Calculated properties

- (010) monoclinic samarium niobate surface, t$_{film}$ = 5.5 Å: r2SCAN IP 7.2 eV
- Pt$_3$Nb, (100) slab, thickness of about 9 Å, with substitution of the outermost Pt by Au: HSE06 vacuum work function 5.1 eV
- Al$_3$Ag$_5$ [R3m], Ga substitutional on Al (Ga$_{\mathrm{Al}}$) (site 1 of 3), 1 out of 12: r2SCAN+rVV10 substitutional energy 0.1 eV
- Zn$_3$Sr$_4$Si [Pmm2], neutral H at an interstitial site (H$_{\mathrm{i}}$), 32-atom host supercell: optB88-vdW density of states within about 0.4 eV of the Fermi energy 0.692 states/eV per atom
- Cs2AgBiCl6 [I4/m], (100) surface, 15.1 Å film: HSE06 (remark: doubtful: it includes the strain energy of another functional's geometry) γ$_{surf}$ 0.2 J/m²
- GaMgCa$_6$ [C2/m], Zn substitutional on Ga (Zn$_{\mathrm{Ga}}$), 1 out of 4: PBEsol substitutional energy 0.7 eV
- RuRh2Co2Al5 [Cm]: r2SCAN unit-cell edge length a 12.39 Å, lattice parameter b 4.129 Å, c 5.065 Å
- (010) Pt$_2$MgSi$_2$ surface [C2/m], t$_{film}$ = 10.3 Å: MACE-MPA-0 (machine-learned potential) γ$_{surf}$ 1.7 J/m²
- ZrOTe [P4/nmm]: HSE06+D3 theoretical min. direct gap 1.550 eV, directionally averaged hole effective mass (harmonic mean) 0.407 mₑ
- (10$\bar{1}$0) NaClF$_2$ surface [R$\bar{3}$m], t$_{film}$ = 5.4 Å: HSE06 theoretical min. direct gap 3.849 eV
- (100) AgAu$_2$ surface [Pnma], t$_{film}$ = 8.7 Å: vdW-DF-C09 (remark: doubtful) density of states within about 0.2 eV of the Fermi energy 0.293 states/eV per atom
- Ag3TeSe3F [R3m]: WC theoretical E$_g$ 0.5 eV